- tetragonal MnSi₂(1 0 1) slab (space group I4/mcm), d_slab = 7.2 Å: GGA-PBE (remark: doubtful) surface energy 1.67 J/m²